First-principles data

r²SCAN run on Co2Au10In3Sn (space group Cm) (remark: doubtful) finished: enthalpy of formation = -0.03 eV/atom